{"compound": "Y3Zn", "space_group": "P4/mmm", "system": "Cd_Zn, 1-in-8 replacement", "method": "GGA-PBEsol", "substitutional energy [eV]": 0.10}